First-principles data

We ran SevenNet-0 (machine-learned potential) on monoclinic InSn3C3N (Pm, No. 6) and found that its lowest optical phonon at the zone centre (negative if imaginary) is 85.06 cm⁻¹.
When Sr3Bi2Se6 (R-3m) (-1% uniaxial strain along [1-100]) is calculated with MACE-MPA-0+D3(BJ) (machine-learned potential), the lowest optical phonon at the zone centre (negative if imaginary) is 26.55 cm⁻¹.
When rhombohedral MgSn4Se5 (R-3m, No. 166) ((0001)-plane biaxial strain: +1%) is calculated with PET-OMat-S (machine-learned potential), the lowest optical phonon at the zone centre (negative if imaginary) is 11.44 cm⁻¹.
We ran HSE06 on orthorhombic KLi2F3 (Immm, No. 71) ((010)-plane biaxial strain: +1.6%) and found that its lowest optical phonon at the zone centre (negative if imaginary) is 119.1 cm⁻¹.
When rhombohedral Hf2NiSn3 (R-3m, No. 166) is calculated with r²SCAN, the lowest optical phonon at the zone centre (negative if imaginary) is -50.24 cm⁻¹.
We ran r²SCAN on rhombohedral In2BiS (R-3m, No. 166) (remark: doubtful: it relaxed to a cell whose proportions differ from the given one's by over 8%) and found that its lowest optical phonon at the zone centre (negative if imaginary) is 77.46 cm⁻¹.
We ran PBEsol on tetragonal LaTi2PdRh (I4mm, No. 107) and found that its lowest optical phonon at the zone centre (negative if imaginary) is 103.0 cm⁻¹.
When hexagonal titanium diboride is calculated with optB86b-vdW, the lowest optical phonon at the zone centre (negative if imaginary) is 514.0 cm⁻¹.